Simulation summary

- silver aluminium oxide, (100) thin film, ≈11 Å thick, Ag → Na substitution at the outermost Ag sites: DFT-r2SCAN electron affinity 3.75 eV